{"formula": "gaseous InBr3(SMe2)", "case": "name: tribromo(dimethyl sulfide)indium", "xc": "r2SCAN-D4//ωB97X-D3(BJ)", "remark": "not checked against measurements", "vertical ionization potential [eV]": 9.26, "VEA [eV]": 0.45, "AEA [eV]": 1.73, "VDE (anion) [eV]": 2.67}
{"formula": "gas-phase reaction Si(CH3)3(OCH3) + cyclo[NHSiH2NHSiH2] → Si(CH3)3(cyclo[NSiH2NHSiH2]) + CH3OH", "case": "second reactant: a molecular model of a silazane ring of two Si; surface modeled: silicon nitride", "xc": "PW6B95-D3(BJ)//ωB97X-D3(BJ)", "remark": "not checked against measurements; a structure keeps a stray imaginary mode", "ΔH of reaction at 298 K [kJ mol⁻¹]": 21.4}
{"formula": "amorphous SiO2 with 4.1×10¹⁴ OH/cm²", "case": "trichloro(cyclopentadienyl)hafnium adsorbed on a full inhibitor layer of (dimethylamino)trimethylsilane (bound by SiMe3(NMe2) + H* → SiC3H9* + C2H7N; 2.8 per nm²), less one molecule per cell,, 1.45 nm² surface unit cell, gas-phase pressure of 10 Pa", "xc": "transition-state theory on HSE06-D3(BJ)//r2SCAN+rVV10", "remark": "not checked against measurements; one patch of a glass that a learned potential made; the slab has a lower form; with estimated vibrations", "common logarithm of the fraction of sites occupied by the intact molecule at equilibrium at 250 °C, disregarding reactions": -6.4}
{"formula": "Si", "sg": "Fd-3m", "case": "60° perfect dislocation, Burgers vector 1/2⟨110⟩, line along ⟨110⟩, glide plane (111), core structure: glide set, with a 5/7 ring and its core atoms paired along the line, dipole array with cores 18 Å apart", "xc": "DFT (r2SCAN)", "remark": "not checked against measurements", "minimum bond angle at the core [°]": 91, "maximum bond angle at the dislocation core [°]": 138, "lowest Voronoi volume change per atom with respect to the bulk, dislocation core [%]": -9.1, "most positive relative deviation of a core atom's Voronoi cell volume from its bulk value [%]": 15.1}
{"formula": "clean Cu(111) surface", "case": "thiophene adsorbed, cell footprint 0.88 nm²", "xc": "transition-state theory on r2SCAN+rVV10", "Arrhenius activation energy E_a,des for desorption of the intact molecule, T = 250 °C [eV]": 0.74, "log10(ν_des / s⁻¹) for desorption of the intact molecule at 250 °C": 15.8, "log10 of the molecular desorption rate constant in s⁻¹ at 150 °C": 7.0, "log10 of the molecular desorption rate constant in s⁻¹ at 250 °C": 8.7, "log10 of the molecular desorption rate constant in s⁻¹ at 350 °C": 9.8, "log10 of the molecular desorption rate constant in s⁻¹ at 450 °C": 10.6}
{"formula": "dimerized Ge(100)-(2×1) with one terminal Ge-H bond per dimer atom", "case": "etch step (*Ge)2(*GeH)GeH + HBr(g) → (*Ge)2(*GeH)GeBr + H2(g) (HBr replacing H), computational cell spanning 1.28 nm² in the surface plane", "xc": "RPBE//r2SCAN+rVV10", "remark": "r2SCAN+rVV10 missed its lab check on barriers; a lower path may exist", "activation energy E_a with respect to the adsorbed reactant state [eV]": 0.99, "E_TS (relative to separated reactants) [eV]": 1.17, "reverse activation barrier with respect to the adsorbed final state [eV]": 1.76, "overall energy barrier (largest increase from any state to a subsequent one, including desorption) [eV]": 1.17}
{"formula": "wurtzite GaN", "sg": "P6_3mc", "case": "As incorporated on the N sublattice (As_N), net charge +1, 1 unpaired e⁻, 1E20 defects/cc, free-carrier scattering omitted", "xc": "HSE06 (partly with r2SCAN force constants) + T-matrix and Boltzmann transport", "remark": "the same calculation in r2SCAN missed its lab check on dopants that give free carriers; the defect's scattering is probably a little low; leaves out scattering by the defect's spin or reorientation; rough, as its electronic state depends on the k-points", "in-plane (⊥ c) lattice thermal conductivity at 300 K [W/(m K)]": 75.2, "κ_L ∥ c at 300 K [W/(m K)]": 82.7}
{"formula": "Ge–Si oxidation reaction between HO2⁻ and the Ge(SiH3)(OH)2–SiH3 molecular cluster model of SiGe in aqueous solution", "case": "stepwise oxidation mechanism, 2 additional explicit waters, etchant concentration 1 mol/L", "xc": "r2SCAN-D4/SMD//B3LYP-D4", "remark": "this method missed its lab check", "Gibbs energy of the third intermediate relative to the separated reactants (with the bond broken and nothing in its place, 25 °C) [kJ/mol]": -8.5, "Gibbs energy of the fourth transition state relative to the separated reactants (Ge-O forms and O-O breaks, 25 °C) [kJ/mol]": 0.3, "ΔG_PC relative to isolated reactants (T = 25 °C) [kJ mol⁻¹]": -458.6}